DFT results

Crystal & Space group & Method & CIELAB lightness & CIELAB a* (+ red, − green) & Colour coordinate b* & CIELAB chroma C* \\
\hline
Zn2PdBa2 & C2/m & r2SCAN & 81 & 1 & 11 & 12 \\
GaZn2MgY4 & R-3m & r2SCAN & 78 & -2 & -2 & 3 \\
D0c AlPt3 & - & r2SCAN & 81 & -1 & -4 & 4 \\
Ru5ZrHf2B2 & P4/mbm & r2SCAN & 77 & 0.00 & -4 & 4 \\
Zn4CuRu & Cmmm & r2SCAN & 75 & 1 & 5 & 5 \\
Ag2Pd3Y2 & C2/m & r2SCAN & 76 & 1 & 8 & 8 \\
MgNiPdGa & F-43m & r2SCAN & 74 & -1 & 1 & 1 \\
Al5Cu2Ca & Immm & r2SCAN & 84 & -4 & -3 & 5 \\
Ga6Hf10C & P-31m & r2SCAN & 75 & -1 & 6 & 6 \\
Ga3IrY4 & Pmm2 & r2SCAN & 77 & -3 & 10 & 10 \\
Al2RhY6 & P-62m & r2SCAN & 73 & 1 & -1 & 2 \\
In4Mg2CaSr & R-3m & r2SCAN & 84 & -2 & -1 & 3 \\
SnPt2MgSr & I-4m2 & r2SCAN & 77 & 7 & 12 & 14 \\
Zn3Mo & Pm-3m & r2SCAN & 71 & 1 & -8 & 8 \\
AlZn2La & Amm2 & r2SCAN & 84 & 0.00 & 0.00 & 0.00 \\
YAgIn2 & P4/mmm & r2SCAN & 83 & -2 & 1 & 2 \\